fully H-covered Si(110) surface (one terminal H per first-layer Si), band of the bend of SiH bonded to three Si (4 modes per cell) at the reacting site after the step Si-H* + SiMe3(NMe2) → Si-SiMe3* + HNMe2, slab model with a cell area of 1.3 nm² by PBEsol (remark: not checked against measurements; the product may have lower forms; rough, from few k-points) → absolute IR intensity A per cell (E ∥ surface, both directions summed) 1000 km/mol
a-SiO₂ with an areal F density of 4.1 atoms nm⁻², band of the Si-F stretch of F bonded to Si (mixed with the motion of the slab's own bonds; 4 modes per cell), slab model with a cell area of 1.5 nm² by r²SCAN+rVV10 (remark: not checked against measurements; one small patch, and a learned potential made the glass) → infrared intensity per cell for polarization perpendicular to the surface 150 km/mol